First-principles data

β-Si3N4(0001) with 6.0 NH2 and 6.0 NH per nm², band of the rock of CH2 bonded to C and N (mixed with the rock of CH3 bonded to C; rock of NH2 bonded to Si; the lower in wavenumber of 2 such; one mode per cell) at the reacting site after the step N-H* + Hf(NEtMe)4 → N-Hf(NEtMe)3* + HNEtMe, 1.5 nm² cell by rev-vdW-DF2 (remark: such values missed their lab check in r2SCAN+rVV10; the product may have lower forms) => wave number (harmonic) 794 1/cm